First-principles data

crystal  space group  case  theory  remark  result  observed
NiAu<sub>2</sub>InBi intermetallic  No. 156  -  OFR2  -  density of states within about 0.2 eV of the Fermi level 0.536 states/eV per atom  -
sodium scandium silver chloride (NaScAg<sub>2</sub>Cl<sub>6</sub>)  No. 146  pressure: 1.5 GPa  optPBE-vdW  -  hole mass (harmonic mean over directions) 3.896 m_e  -
magnesium nickel oxide (Mg<sub>7</sub>NiO<sub>8</sub>)  No. 123  -  PBEsol  -  volume 9.2 Å³/atom  -
GaB<sub>5</sub>N<sub>3</sub>As<sub>3</sub>  No. 8  -  PBEsol  -  calculated band gap 0.00 eV  -
YAg<sub>2</sub>In<sub>2</sub> intermetallic  No. 139  -  HSE06  -  calculated band gap 0.00 eV  -
cesium potassium rhenium bromide (CsKReBr<sub>6</sub>)  No. 216  -  PBEsol+SOC  not the ground state  calculated band gap 0.51 eV  -
Nb<sub>2</sub>W<sub>3</sub>S<sub>2</sub>Se<sub>8</sub>  No. 156  -  LDA  doubtful: it includes the strain energy of another functional's geometry  formation energy -0.61 eV/atom  -
ilmenite-type LN  -  -  PBEsol  -  bulk modulus 89 GPa  LiNbO3 (R3c): bulk modulus 112 GPa
Ge<sub>2</sub>H<sub>6</sub>O<sub>2</sub>Te  No. 63  -  r2SCAN+D3(BJ)-ATM  -  calculated smallest direct gap 2.655 eV  -
calcium lanthanum palladium arsenide (CaLaPd<sub>2</sub>As<sub>2</sub>)  No. 164  -  optB88-vdW  -  volume 22.2 Å³/atom  -
NiSi2P3  Cm  Cm order  PBEsol  -  volume 17.1 Å³/atom  -
Cd<sub>4</sub>AsSe<sub>2</sub>I  No. 5  -  PBEsol  -  energy relative to the I-42m order -3.596 meV/atom  -